| compound | system | method | remark | net Rh atom uptake per ALD cycle at 100 °C [atoms/nm²] | net Rh atom uptake per ALD cycle at 200 °C [atoms/nm²] | net Rh atom uptake per ALD cycle at 300 °C [atoms/nm²] |
|---|---|---|---|---|---|---|
| plasma-free ALD of Rh on Rh(211) with (ethylcyclopentadienyl)(1,3-cyclohexadiene)Rh(I) dosed first and N2H4 second | doses: 10 Pa for 2 s then 100 Pa for 10 s, with 5 s purges, chd: 1,3-cyclohexadiene | a mean-field microkinetic model on rev-vdW-DF2 (worse than guessing on published processes) | this model missed its lab check; every site acts as a step edge in the model; the precursor already loosens a ligand as it lands; the model has no sink for the precursor's carbon, so any that stays limits growth; no growth of Rh, with solid C favoured; that may be false, as this functional puts deposition too far uphill | 0.00 | 0.00 | 0.12 |